{"formula": "orthorhombic YTaIr2Sb2", "sg": "Pmn2_1, orthorhombic", "xc": "PBEsol", "polycrystalline transverse sound velocity [km s⁻¹]": 2.381, "Debye temperature from elastic constants [K]": 286.8}